DFT results

Sr2CaWO6 (strontium calcium tungsten oxide) in C2/m / PBEsol / orientationally averaged effective hole mass (harmonic average): 2.895 m_e / Voigt–Reuss–Hill shear modulus: 53.34 GPa / E_Hill: 140.0 GPa / highest phonon frequency at q = 0 for the cell used in the calculation: 811.7 cm-1 / νH: 0.312 / aggregate compressional wave velocity VP: 5.703 km s⁻¹
MgCdO2 (magnesium cadmium oxide) in R-3m, +2% isotropic strain within the (0001) plane / MS2 / V/N: 11.5 Å³ per atom
CdHg2MgTe4 (cadmium mercury magnesium telluride) in I-4 / CAM-B3LYP / calculated minimum direct band gap: 3.384 eV
KLa2NbO6 (potassium lanthanum niobium oxide) in C2/m, -2% isotropic strain within the (001) plane / PET-MAD-S 1.6 (machine-learned potential) / ΔE vs. the undeformed cell: 7.881 meV atom⁻¹ / average in-plane normal stress (+ tensile, − compressive): -4.091 GPa
Ag2LiAsTeSe3 in P1 / LDA (remark: doubtful: it includes the strain energy of another functional's geometry) / formation energy from the elements: -0.16 eV/atom
SrRuIrAs2 (strontium ruthenium iridium arsenide) in I-4m2 / r2SCAN / N(E) within ~0.2 eV of EF: 0.344 states/eV per atom / Drude plasma energy ħω_p averaged over directions: 3.453 eV / intraband plasma energy for polarisation parallel to the basal plane: 3.796 eV / intraband plasma energy for polarisation parallel to the c axis: 2.635 eV / orientationally averaged ρλ figure of merit: 22.03 10⁻¹⁶ Ω m² / ρλ perpendicular to the c-axis: 19.29 10⁻¹⁶ Ω m²
Au2SnGeTe4 in Fmm2 / r2SCAN (remark: doubtful: two programs disagree under PBEsol) / c: 11.57 angstrom
LiAgAl2Se4 (lithium silver aluminum selenide) in I-42m, strained +1.8% in shear between [110] and [001] / PBEsol / ΔE vs. the undeformed cell: 0.456 meV atom⁻¹ / σ_shear: 0.349 GPa